Simulation summary

HSE06 hybrid DFT run on m-zirconium dioxide, Os substitutional on Zr (OsZr), charge 0, spin 1, about C1 symmetry, nucleus: O with 1 Os at 2.05 Å and 3 Zr at 2.18 to 2.33 Å, 2.05 Å from the atom with the most spin finished: isotropic ¹⁷O hyperfine constant A_iso = -5.34 MHz, electron–nuclear dipolar coupling constant T for ¹⁷O (A∥ = A_iso + 2T) = 3.83 MHz, nuclear quadrupole coupling constant of ¹⁷O = -2.76 MHz, asymmetry of the EFG tensor = 0.24, spin-up minus spin-down electron count in the atom's Voronoi cell = 0.087 electrons, net s-electron spin within the atom's projector augmented-wave sphere = 0.001 electrons
PBE0-D3(BJ) on r2SCAN+rVV10 geometries run on amorphous Al2SiO5, one Kr atom, at one cell's bottleneck, in a ring of 4 Al, 2 Si and 6 O atoms, centred 1.93 Å from the nearest atom of the undisturbed glass, closest contact Kr to O 2.62 Å (remark: not checked against measurements; a learned potential made the glass; bonds of the glass change; one of the path's saddles is unconfirmed, so the barrier may be too low) finished: activation energy of permeability (peak of the lowest-barrier path across the glass, gas-phase reference) = 3.08 eV, ETS − E_min for diffusion (TS: highest point of the easiest path through the glass, min: lowest-energy site) = 2.54 eV
a mean-field microkinetic model on optB88-vdW//rev-vdW-DF2 (worse than guessing on published processes) run on thermal ALD of HfSi on Si-terminated HfSi(210) (axes b < c < a) from HfCpCl3, then Si2Cl6, then H2, doses: 10 Pa for 2 s then 100 Pa for 10 s then 100 Pa for 10 s, with 5 s purges (remark: this model missed its lab check; the model has no sink for the precursor's carbon, so any that stays limits growth; some by-products' volatility is assumed; no growth of HfSi, with solid HfC favoured; that may be false, as this functional puts deposition too far uphill; the amount may depend on the film's assumed reach) finished: net Hf GPC at 400 °C = 0.00 atoms/nm², net Si GPC at 400 °C = 0.00 atoms/nm²
RPBE on rescaled rev-vdW-DF2 geometries run on H_Si in IrSi(011) (Si termination, depth 2.7 Å), crystal axes b, a, c in order of increasing length (remark: the same calculation in rev-vdW-DF2 missed its lab check on pure metals) finished: E_sub(H_Si), references ½ H2 gas and solid Si = 2.86 eV
r2SCAN+rVV10//rev-vdW-DF2 run on splitting of surface-bound SiH2I2 into adsorbed SiHI2 and one hydrogen adatom on the silicon-terminated (112) face of tetragonal WSi2 precovered with 5.6 iodine atoms per square nanometer, simulation cell of 1.24 nm² in the surface plane (remark: the same calculation in rev-vdW-DF2 missed its lab check on clean surfaces' barriers; the surface itself rearranges; the layer rearranges into a higher form than its reference, and a lower one may exist; the layer has a lower arrangement that the search missed; the barrier may be too high, as the path starts above the reactants' lowest state; may include a further rebuilding of the surface; a lower path, on which other bonds change too, may exist) finished: reverse Ea relative to isolated adsorbed products = 2.30 eV
harmonic transition-state theory on rev-vdW-DF2 run on CH3CH2I* → C2H5* + I* on acac-precovered Ru(0001) (2.5 acac/nm²), 1.59 nm² cell, acac: acetylacetonate (remark: this method missed its lab check on clean surfaces' barriers; any barrier to entering the layer is left out) finished: log10 of the reactive sticking probability at 300 °C, assuming no blocking by the layer = 0.0
optB88-vdW//rev-vdW-DF2 run on the reaction Ru(acac)2(CO)2* → Ru(acac)(CO)2* + acac* on Al-terminated RuAl(100), acac: acetylacetonate (remark: the same calculation in rev-vdW-DF2 missed its lab check; the barrier may be far too high, as the path may not begin at the reactant's lowest pose) finished: reaction barrier measured from the adsorbed reactant = 1.05 eV
r2SCAN meta-GGA run on gallium zinc oxide (amorphous, 2 Ga per 1 Zn), O atom (bonded to 2 Ga and 1 Zn at 1.85 to 1.99 Å), pristine structure from quench run 5 (remark: such values missed their lab check; a learned potential made the glass) finished: ¹⁷O quadrupole coupling constant (C_Q) = 5.79 MHz, asymmetry ηQ of the quadrupole coupling tensor = 0.28
r2SCAN meta-GGA run on Ta2AlC [P63/mmc, #194], Au(i) migration finished: μ(Au) at the transition state = 0 μ_B, defect relaxation volume in the saddle-point configuration = 15.6 Å3, d_min(Au-Al) at the TS = 2.32 angstrom, d_min(Au-Ta) at the TS = 2.62 angstrom
r2SCAN on HSE06 geometries run on cubic Y2O3 [Ia-3], Sc on Y's site, charge +1, spin 1/2, on the Y site with 6 O at a mean 2.28 Å, about C1 symmetry, nucleus: O with 4 Y at 2.23 to 2.34 Å, 3.06 Å from the atom with the most spin finished: nuclear quadrupole coupling constant of ¹⁷O = 0.84 MHz, spin-up minus spin-down electron count in the atom's Voronoi cell = 0.029 electrons
LAK with a full core hole on r2SCAN geometries run on amorphous mixed oxide of indium, gallium and zinc in the atomic proportions 2:1:1, O atom (neighbours Ga at 1.92 Å (which has 3 O), In at 2.15 Å (5 O), In at 2.23 Å (6 O), In at 2.39 Å (6 O); 3.2 Å from the defect) at an O vacancy (charge 0; the missing O was bonded to 1 In, 1 Ga and 1 Zn; nearest metals Ga at 1.5 Å, In at 1.9 Å, Zn at 2.5 Å, Ga at 3.4 Å and Zn at 3.5 Å) (remark: such values missed their lab check; a learned potential made the glass) finished: O K-edge absorption onset shift relative to the same atom without the defect = -0.17 eV, E_centroid(with defect) − E_centroid(without defect) for the same atom's O K-edge absorption = 0.04 eV
HSE06 on r2SCAN geometries run on indium zinc oxide (amorphous, 5 In per 1 Zn), O atom (bonded to 4 In; 3.16 Å from the defect) at an O vacancy holding one H (charge -1; as H on metal; the missing O was bonded to 3 In; nearest metals In at 1.7 Å, In at 2.0 Å, In at 2.3 Å, In at 2.9 Å and Zn at 3.4 Å) (remark: such values missed their lab check; a learned potential made the glass; the structure isn't a minimum in HSE06; it may ionize in a larger cell; metals trap two of the electrons, and in HSE06 such forms are almost never as stable as charge +1) finished: ¹⁷O quadrupole coupling constant (C_Q) = -3.02 MHz
LAK on r2SCAN geometries run on amorphous mixed oxide of indium, gallium and zinc in the atomic proportions 5:1:6, O atom (bonded to 4 In; 3.51 Å from the defect) at an O vacancy holding two H (charge +2; as one H on metal and a hydroxyl; the missing O was bonded to 2 In and 1 Ga; nearest metals Ga at 1.8 Å, In at 2.3 Å, In at 2.4 Å, Zn at 3.4 Å and Zn at 3.7 Å) (remark: such values missed their lab check; a learned potential made the glass) finished: ¹⁷O quadrupole coupling constant (C_Q) = 2.77 MHz
ωB97X-D3(BJ) run on gaseous NbCl5(NHMe2), name: pentachloro(dimethylamine)niobium finished: ZPVE = 2.840 eV
GGA-PBEsol run on SiO2(101) (α-cristobalite, 4.9 single silanols/nm²), band of the antisymmetric Si-O stretch of O bonded to Mg and two Si (one mode per cell) at the reacting site after the step Mg-O-H* + HfCl4 → Mg-O-HfCl3* + HCl (earlier: MgCp2 binds at O-H and loses Cp as CpH, then H2O replaces the grafted group's Cp with OH, releasing CpH), lateral cell size 1.6 nm² (remark: not checked against measurements; the product may have lower forms) finished: IR intensity per cell from the dynamic dipole normal to the surface = 26 km/mol
r2SCAN with HSE06 band edges run on ferroelectric lithium tantalate [R3c, #161], Mn substitutional on Ta (MnTa) (remark: less sure for a partly filled d or f shell; the host's gap is unsure; this method missed its lab check) finished: (2-/-) defect level above the top of the valence band = 3.39 eV, (2-/-) defect level below the bottom of the conduction band = 2.05 eV, (3-/2-) defect level above the top of the valence band = 3.80 eV, (3-/2-) defect level below the bottom of the conduction band = 1.64 eV
r2SCAN molecular dynamics run on initially clean buckled-dimer Si(100)-p(2×2) with 10.2 Cl atoms added per nm², one impact of a neutral 25 eV Kr atom, θ = 0°, impact point 0.1 Å from the uppermost Si atom, impact parameter 1.85 Å to an Cl at +1.0 Å and 0.10 Å to an Si at 0 Å relative to the top, Ts = 0 K (remark: not checked against measurements; a longer run might end differently; one trajectory, not a mean) finished: number of original slab bonds still broken between the remaining atoms after relaxation = 3, N_new, new bonds in the slab between remaining atoms after relaxing = 4
r2SCAN meta-GGA run on corundum (aluminum oxide), Si substitutional on Al next to interstitial O (Si(Al)–O(i)), net charge -3 e finished: net Bader charge of one aluminum atom located 3.8 Å from the centre of the defect = 2.51 e, net Bader charge of one oxygen atom located 3.9 Å from the centre of the defect = -1.64 e, net Bader charge of one aluminum atom located 3.9 Å from the centre of the defect = 2.51 e
r2SCAN+rVV10 run on a shorted capacitor of wurtzite Al0.67Sc0.33N (0001) between Ti-ended TiN(111) electrodes, 8 cation planes thick, ordered alloy with zigzag chains of the rarer cation, rock-salt TiN strained to fit the film, abrupt single-domain model, with Nb in place of the metal of the electrode's first plane at its top interface, polarized toward the top interface, at the interface that the polarization points toward (remark: not checked against measurements; the electrode is strained by up to 5.6%) finished: areal density of Sc(film)–Nb(electrode) contacts = 25.3 per nm², shortest Sc(film)–Nb(electrode) distance = 2.86 angstrom, average Sc(film)–Nb(electrode) contact distance = 3.73 angstrom, areal density of Al(film)–Nb(electrode) contacts = 21.7 per nm², shortest Al(film)–Nb(electrode) distance = 3.06 angstrom, average Al(film)–Nb(electrode) contact distance = 3.10 angstrom
harmonic transition-state theory on r2SCAN+rVV10//rev-vdW-DF2 run on dissociation CH2CO* → CH2* + CO* on the Si-terminated RhSi(011) surface (MnP structure, axis setting b < a < c) precovered with 15.2 Si atoms per nm², simulation cell of 1.58 nm² in the surface plane (remark: the same calculation in rev-vdW-DF2 missed its lab check on clean surfaces' barriers; an adsorbed state may be short-lived; the surface itself rearranges) finished: log10 of the backward rate constant in site⁻¹ s⁻¹ at 300 °C and unit coverages = -0.4
r2SCAN meta-GGA run on amorphous In-Ga-Zn oxide (In:Ga:Zn = 1:3:2), Ga atom (with a share of the trapped electrons; neighbours O at 1.87, 1.94 and 1.98 Å; nearest metal In at 2.69 Å; 2.42 Å from the defect) at interstitial H (charge -1; as a hydroxyl; nearest metals Ga at 2.4 Å, Ga at 2.7 Å, Ga at 2.7 Å, Zn at 2.7 Å and Zn at 2.7 Å) (remark: not checked against measurements; a learned potential made the glass; metals trap two of the electrons, and in HSE06 such forms are almost never as stable as charge +1; includes a lasting rearrangement of the glass; without the cell's charged background, about 0.2 eV higher per unit of positive charge; with the core hole its sign may differ) finished: initial-state Ga 1s binding energy relative to the average for gallium in the defect-free film = 0.36 eV, initial-state Ga 1s core-level binding energy shift relative to the same atom in the defect-free structure = 0.38 eV
r2SCAN molecular dynamics run on bare NiSi(010), in the setting Pnma, whose b is the shortest axis, recoil ejection of Si from the surface, kick along the outward normal to the Si atom, which has 4 Si-Ni and 1 Si-Si bonds to the surface and lies 0.01 Å below the highest atom, 1.13 nm² cell at 0 K, one trajectory after a recoil of 7.208 eV finished: restoring force on Si at 77.07 fs = 0.94 eV/Å, restoring force on Si at 102.76 fs = 0.57 eV/Å, restoring force on Si at 135.76 fs = 0.32 eV/Å
r2SCAN+rVV10 run on tetragonal phase of Hf0.5Zr0.5O2 (space group P42/nmc) with N and F substituted on 3.12% and 3.12% of the anion sites, respectively, fully relaxed Hf16Zr16O60N2F2 supercell, one special quasi-random structure (remark: the tetragonal cell is distorted, and is tetragonal only on average) finished: volume/cation = 33.64 Å3
B3LYP-D4/C-PCM run on reaction intermediate for cleavage of the Ta–O bond in TaO(OH)2-OTaO(OH)2 (Ta2O5 cluster model) by NH3 in aqueous solution, 3 further explicit waters, etchant at 1 mol/L, a path on which the metal first binds the new group; at this point: with the bond whole and a new group other than water on the metal finished: tantalum–oxygen separation along the bond to the leaving group = 2.093 angstrom
HSE06 on r2SCAN geometries run on indium gallium oxide (amorphous, 2 In per 1 Ga), Ga atom (bonded to 4 O at 1.82 to 1.93 Å), pristine structure from quench run 4 (remark: such values missed their lab check; a learned potential made the glass) finished: ⁷¹Ga QCC (C_Q) = -18.8 MHz
r2SCAN meta-GGA run on diamond-cubic Ge [Fd-3m], Nb on Ge's site, charge +1, Nb relaxed off the site, like an interstitial beside a vacancy (remark: rough, as its electronic state depends on the k-points) finished: closest Nb···Ge contact distance among Ge atoms adjacent to Nb or to its site before relaxation = 2.53 angstrom, stretching constant k(Nb–Ge) for the nearest Ge among atoms neighboring Nb or its starting site = 8.1 eV/Å², distance r(Nb–Ge) for the 2nd to 3rd nearest of the Ge atoms adjacent to Nb or to its site before relaxation = 2.62 angstrom, Nb–Ge bond-stretching force constant k (2nd–3rd closest Ge among the neighbours of Nb and of its original site) = 5.4 eV/Å², distance r(Nb–Ge) to the 4th–5th closest Ge (counting the neighbours of Nb and those of its starting position) = 2.65 angstrom, Nb–Ge stretching force constant for the 4th to 5th nearest Ge among the neighbors of Nb and of its initial site = 5.2 eV/Å²
rev-vdW-DF2 run on Ni(CH2CHCH2)2 adsorbate on delta-Ni2Si(100) indexed with b < a < c, Ni termination, precovered with I at 4.8 nm⁻², simulation cell of 1.05 nm² in the surface plane (remark: close to its periodic image, so may depend on the cell's size) finished: net Bader charge of the adsorbate = -0.03 e, adsorption-induced work function shift Δφ = -0.44 eV, wavenumber of the stiffest harmonic adsorbate mode = 3134 cm^-1
RPBE on rescaled r2SCAN geometries run on ZrSi2 (zirconium disilicide) [Cmcm, #63], freestanding [001]-oriented nanowire, 0.42 nm in diameter,, wire stoichiometry ZrSi2, 3 atoms in the 1D unit cell, temperature 300 K, axial current flow (remark: not checked against measurements; another spin state competes) finished: ballistic conductance at E − EF = -0.2 eV = 1.76 G₀, ballistic conductance at E − EF = -0.1 eV = 1.50 G₀, ballistic conductance at E − EF = +0.1 eV = 1.83 G₀, ballistic conductance at E − EF = +0.2 eV = 2.27 G₀
PBEsol on HSE06 geometries run on h-BN [P63/mmc], Mg on B's site next to O on N's site, at the measured lattice, charge -1, spin 1/2, about Cs symmetry, nucleus: O with 2 B at 1.40 to 1.41 Å and 1 Mg at 2.01 Å, part of the defect, 3.48 Å from the atom with the most spin finished: isotropic ¹⁷O hyperfine constant A_iso = -29.5 MHz, electron–nuclear dipolar coupling constant T for ¹⁷O (A∥ = A_iso + 2T) = -3.95 MHz, nuclear quadrupole coupling constant of ¹⁷O = -5.56 MHz, spin-up minus spin-down electron count in the atom's Voronoi cell = 0.035 electrons
r2SCAN-D4//ωB97X-D3(BJ) run on the gas-phase dissociative electron attachment e⁻ + Cu(nacnac)(PF3) → Cu(PF3) + nacnac⁻, nacnac: N,N'-dimethyl-2,4-pentanediiminato (remark: not checked against measurements) finished: Eth (thermochemical, 0 K) = 2.96 eV
optB88-vdW//rev-vdW-DF2 run on step Si3H8* + Cl* → SiH3SiH2SiH2* + HCl* on Si-terminated Mo3Si(110) at a pre-existing Cl coverage of 8.9 per nm², simulation cell of 1.35 nm² in the surface plane (remark: the same calculation in rev-vdW-DF2 missed its lab check on clean surfaces' barriers; the barrier may be too high, as the path starts above the reactants' lowest state; the layer rearranges into a higher form than its reference, and a lower one may exist; it binds differently on the clean surface) finished: transition-state destabilization relative to the clean surface, both energies referenced to the gas (positive = less stable) = 5.32 eV
LDA on r2SCAN+rVV10 geometries run on a free-standing (001) film of 6 cation layers cut from polar orthorhombic (Pca21) Hf0.5Zr0.5O2, polar axis c, Hf and Zr in alternate planes, 1×2 cell, with 2 × (OH⁻ added on the positive face and H⁺ added on the negative face), doped with 2 Dy for Hf and 1 O vacancy per 53 Å² cell, dopants in the outermost cation layer at the polarization's negative face (remark: not checked against measurements; includes a lasting rearrangement of the host) finished: incorporation energy per Dy dopant from C-type Dy2O3, with monoclinic HfO2 as by-product = -0.472 eV per Dy